## fct CoPt
PBEsol, quasi-harmonic to first order results
direction-averaged linear CTE at 300 K from PBEsol: 10.03 ppm/°C
DFT-PBEsol average linear TEC in the range 300–1000 K: 10.6 ppm/°C
average Grüneisen parameter at 300 K (PBEsol): 2.35
isochoric thermal pressure coefficient at 300 K calculated with the PBEsol functional: 7.34 MPa/K
observed: CoPt (phase not stated): linear thermal expansion coefficient = 9.3 10⁻⁶/K (273 to 373 K)

## chalcopyrite CuAlS<sub>2</sub>
PBEsol, quasi-harmonic to first order results
direction-averaged linear CTE at 300 K from PBEsol: 7.0 ppm/°C
DFT-PBEsol average linear TEC in the range 300–1000 K: 8.0 ppm/°C
average Grüneisen parameter at 300 K (PBEsol): 0.938
isochoric thermal pressure coefficient at 300 K calculated with the PBEsol functional: 1.86 MPa/K